Calculated properties

CuNiV2O7 in Cc, monoclinic was studied in r²SCAN, where its arithmetic mean of the Voigt and Reuss shear moduli equals 32.90 GPa, its Young's modulus E in the Hill approximation equals 88.36 GPa, its largest single-site spin moment (m_max) equals 1.645 Bohr magnetons, its Poisson's ratio (Voigt–Reuss–Hill average) equals 0.343, its longitudinal wave velocity of the polycrystalline aggregate equals 5.969 km s⁻¹ and its polycrystalline transverse sound velocity equals 2.920 km s⁻¹.
Within r²SCAN, bismuth incorporated on the tin sublattice (Bi_Sn) (site 2 of 2) in CaSn4Se5 in Immm, orthorhombic (1 out of 12) is found to have a calculated HOMO-LUMO gap of 0.000 eV.